Computed values

At the transition-state theory on r2SCAN+rVV10 level, the reaction Hf(NMe2)4 → C8H23HfN4* + H* (by C-H scission; Hf(NMe2)4 = tetrakis(dimethylamido)hafnium) at a full inhibitor layer of aniline (bound by aniline → aniline*; 1.8 per nm²), less one molecule per cell, on bare Pt(111) (1.67 nm² cell, gas at 10 Pa) (remark: not checked against measurements; with estimated vibrations) shows an E_a(from adsorbed state, 250 °C) in the Arrhenius rate law of 0.99 eV, a log10(ν / s⁻¹) of the reaction out of the adsorbed state at 250 °C of 13.1, a base-10 logarithm of the unimolecular rate constant from the adsorbed state in s⁻¹ at 250 °C of 3.5, a log10(k_−1/s⁻¹) for the reverse step at 250 °C of 7.2 and a log10 of the reaction probability at 250 °C of 0.0.
According to transition-state theory on optB88-vdW//r2SCAN+rVV10, the reaction Ru(dmpd)2 → C14H21Ru* + H* (by C-H scission; Ru(dmpd)2 = bis(2,4-dimethylpentadienyl)ruthenium) at a full inhibitor layer of acetylacetone (enol) (bound by Hacac → C5H7O2* + ½ H2; 2.5 per nm²), less one molecule per cell, on clean (0001) surface of ruthenium (at a gas pressure of 10 Pa, in a 1.57 nm² simulation cell) (remark: not checked against measurements; with estimated vibrations) has an E_a(from adsorbed state, 250 °C) in the Arrhenius rate law of 0.69 eV, a base-10 logarithm of the unimolecular rate constant from the adsorbed state in s⁻¹ at 250 °C of 5.7, a log10(k_−1/s⁻¹) for the reverse step at 250 °C of 7.0 and a log10 of the reaction probability at 250 °C of -2.8.